{"formula": "BaSi6", "sg": "Cmcm", "xc": "DFT (r2SCAN)", "(1/ρ)(dρ/dT) at room temperature [% per K]": 0.39, "volume resistivity at 77 K [μΩ-cm]": 4.2, "8 nm wire resistivity at room temperature along the best of three axes [μΩ-cm]": 18, "current-weighted electron mean free path at room temperature [nm]": 6.4, "transport relaxation time τ_tr (Drude model, 300 K) [fs]": 8.2, "carrier thermal conductivity at room temperature according to the Wiedemann–Franz law [W/(m·K)]": 23}